Simulation summary

Ni2AlSi (P63/mmc) by r2SCAN => average Bader volume of Ni 14.7 Å³, average Bader volume of Al 5.7 Å³, average Bader volume of Si 12.8 Å³